DFT results

Formula, Symmetry, System, Method, Remark, Result
Nb2Ru, I4/mmm, -, r²SCAN, -, density of states within about 0.2 eV of the Fermi level 0.842 states/eV per atom; mean Fermi velocity 4.156 10⁵ m/s; shear modulus (Hill average) 65.66 GPa; Young's modulus (Hill average) 179.7 GPa; elastic constant C11 308.4 GPa; elastic constant C12 233.8 GPa
Ga3AlAs2Bi2, "Cmm2, #35", on the lattice of Ga3AlAs2Sb2, r²SCAN, -, mean distance to the nearest neighbour 2.516 Å; mean distance from the Bi site to its 4 nearest neighbours 2.650 Å
HfZrCGe, "P-6m2, #187", -, GGA-PBEsol, -, phonon-limited resistivity at 300 K 24.4 μΩ cm
Cu2Co2PtNi, "P4/mmm, #123", -0.5% biaxial strain in the (001) plane, SevenNet-l3i5 (machine-learned potential), -, "energy relative to the unstrained cell 0.278 meV/atom; mean in-plane stress, positive in tension -0.731 GPa"
L12 TiZn3, -, -, PET-OMAD-S (machine-learned potential), -, bulk modulus 92 GPa
Zn5S3TeSe, P1, -, GGA-PBEsol, -, volume 21.4 Å³/atom
Cu2O3 (dicopper trioxide), "Fdd2, #43", on the lattice of Ag2O3, r2SCAN+D4, -, computed band gap 0.19 eV
Ca3Cd2Se4Te, "Cm, #8", -, SevenNet-l3i5 (machine-learned potential), -, energy of formation -1.33 eV/atom
Cr3N, "P-6m2, #187", on the lattice of Co3N, r²SCAN, -, density of states within about 0.2 eV of the Fermi level 1.217 states/eV per atom; mean Fermi velocity 2.175 10⁵ m/s
cubic cesium hexabromohafnate, -, -, GGA-PBEsol, without LO-TO splitting, top optical phonon 199 cm-1
Ti6Zn2C, "P-62m, #189", -, LDA, -, energy of formation -0.25 eV/atom
Ga2AlP3, "P3m1, #156", -1% biaxial strain in the (0001) plane, GLLB-SC, -, computed smallest direct gap 3.164 eV
Cu2IrHg, P4/mmm, -, HSE03, -, lowest optical phonon at the zone centre (negative if imaginary) 98.36 cm⁻¹
InBPAs, "Pmm2, #25", -, GGA-PBEsol, -, bulk modulus 90 GPa
ZrAl2Mn3, "P4/mmm, #123", -, LDA (VWN), -, density of states within about 0.2 eV of the Fermi level 1.196 states/eV per atom; spin polarisation near the Fermi level -36.14 %
HfZr3GeSi, "C2, #5", -, HSE06, -, volume 19.4 Å³/atom
Zr2SnPtSe4Te4, "Cm, #8", -, rev-vdW-DF2, doubtful: it includes the strain energy of another functional's geometry, energy of formation -0.66 eV/atom
Ti5Ga, "Cmmm, #65", +3% uniaxial strain along [001], HISS, -, volume 16.6 Å³/atom
MoRh6Al, "P4/mmm, #123", -, GGA-PBEsol, -, density of states within about 0.2 eV of the Fermi level 0.651 states/eV per atom; shear modulus (Hill average) 147.8 GPa; Young's modulus (Hill average) 375.8 GPa; elastic constant C11 506.2 GPa; elastic constant C12 107.2 GPa; elastic constant C13 203.9 GPa
TiW5Sb2, "P-4m2, #115", -, optB86b-vdW, -, density of states within about 0.2 eV of the Fermi level 0.545 states/eV per atom
HfZr2N, C2, +0.5% uniaxial strain along [100], GGA-PBEsol, -, volume 17.5 Å³/atom
Be2Si2P3Sb, C2, -, N12, -, hole mass (harmonic mean over directions) 0.290 m_e; shear modulus (Hill average) 68.34 GPa; Young's modulus (Hill average) 165.7 GPa; Poisson's ratio (Hill average) 0.212; longitudinal speed of sound in a polycrystal 7.410 km/s
Zr2N2Te, "P6_3/mmc, #194", "+2% biaxial strain in the (0001) plane, other dimensions held", MS-PBEl, -, computed band gap 0.00 eV
K4AuBr2Cl, P2/m, -, HSE06, -, computed band gap 3.81 eV
Zn3SeTe2, "Cc, #9", -, r²SCAN, -, hole mass (harmonic mean over directions) 0.246 m_e; shear modulus (Hill average) 26.70 GPa; Young's modulus (Hill average) 68.81 GPa; Poisson's ratio (Hill average) 0.288; longitudinal speed of sound in a polycrystal 4.028 km/s; transverse speed of sound in a polycrystal 2.196 km/s
Sc3In2GaN6, P3m1, -, optPBE-vdW, -, mean electron mass 0.21 m_e
Cu2SbTe, "Amm2, #38", -, LDA+SOC, -, density of states within about 0.2 eV of the Fermi level 0.395 states/eV per atom; mean Fermi velocity 7.184 10⁵ m/s
CaMg2P2O8, "R-3, #148", -, HSE06, -, computed smallest direct gap 7.409 eV
CaZn2SiGe, "Cmcm, #63", -, optB88-vdW, doubtful: it includes the strain energy of another functional's geometry, energy of mixing from CaZn2Si2 and CaZn2Ge2 in the I4/mmm structure 4.267 meV/atom
AgZr3, I4/mmm, -, HISS, without LO-TO splitting, top optical phonon 193 cm-1
Ga4NP2Sb, "P3m1, #156", -, GGA-PBEsol, -, bulk modulus 80 GPa
Cs2InBiCl6, "Fm-3m, #225", -, SCAN+rVV10, -, volume 35.0 Å³/atom